First-principles data

With r²SCAN, under hydrostatic pressure, we obtain for Na2TlVO4 (space group I-42m, tetragonal) a bulk modulus under hydrostatic pressure of 49 GPa.